| Crystal | System | Functional | Remark | Electron energy at which the ionization cross section peaks [eV] |
|---|---|---|---|---|
| gaseous SiMe2(NEt2) | name: (diethylamido)dimethylsilicon | binary-encounter-Bethe (BEB) theory on G0W0 levels//ωB97X-D3(BJ) | not checked against measurements | 70 |
| gaseous AlMe3(AsH3) | name: (arsine)trimethylaluminium | binary-encounter-Bethe (BEB) theory on G0W0 levels//ωB97X-D3(BJ) | not checked against measurements | 64 |
| gaseous MgO | name: magnesium monoxide | binary-encounter-Bethe (BEB) theory on G0W0 levels//ωB97X-D3(BJ) | not checked against measurements; spin-contaminated | 61 |
| gaseous C6F5 | name: pentafluorophenyl radical | binary-encounter-Bethe (BEB) theory on G0W0 levels//ωB97X-D3(BJ) | not checked against measurements | 102 |
| gaseous Mg(EtCp)(OH) | name: (ethylcyclopentadienyl)(hydroxo)magnesium | binary-encounter-Bethe (BEB) theory on Hartree-Fock orbitals with an ωB97M-V threshold | not checked against measurements | 74 |
| gaseous SiHFCl2 | name: dichlorofluorosilane | binary-encounter-Bethe (BEB) theory on G0W0 levels//ωB97X-D3(BJ) | not checked against measurements | 78 |
| gaseous Te(NH2) | name: amidotellurium | binary-encounter-Bethe (BEB) theory on G0W0 levels//ωB97X-D3(BJ) | not checked against measurements | 56 |
| gaseous BH2(OtBu) | name: (tert-butoxy)borane | binary-encounter-Bethe (BEB) theory on G0W0 levels//ωB97X-D3(BJ) | not checked against measurements | 76 |
| gaseous SiH3(CH2Ph) | name: (benzyl)silane | binary-encounter-Bethe (BEB) theory on G0W0 levels//ωB97X-D3(BJ) | not checked against measurements | 69 |
| gaseous AlOI | name: iodooxoaluminium | binary-encounter-Bethe (BEB) theory on G0W0 levels//ωB97X-D3(BJ) | not checked against measurements | 63 |
| gaseous Ge(OH)(dmamp) | name: (1-dimethylamino-2-methyl-2-propoxo)(hydroxo)germanium | binary-encounter-Bethe (BEB) theory on G0W0 levels//ωB97X-D3(BJ) | not checked against measurements | 76 |
| gaseous TeH(NiPr2) | name: (diisopropylamido)hydridotellurium | binary-encounter-Bethe (BEB) theory on Hartree-Fock orbitals with an ωB97M-V threshold | not checked against measurements | 70 |
| gaseous InH2(OH2) | name: aquadihydridoindium | binary-encounter-Bethe (BEB) theory on G0W0 levels//ωB97X-D3(BJ) | not checked against measurements | 72 |
| gaseous B(NMe2)2 | name: bis(dimethylamido)boron | binary-encounter-Bethe (BEB) theory on G0W0 levels//ωB97X-D3(BJ) | not checked against measurements | 72 |
| gaseous InCl2Br | name: bromodichloroindium | binary-encounter-Bethe (BEB) theory on G0W0 levels//ωB97X-D3(BJ) | not checked against measurements | 70 |
| gaseous SH(NEtMe) | name: (ethylmethylamido)hydridosulfur | binary-encounter-Bethe (BEB) theory on G0W0 levels//ωB97X-D3(BJ) | not checked against measurements | 71 |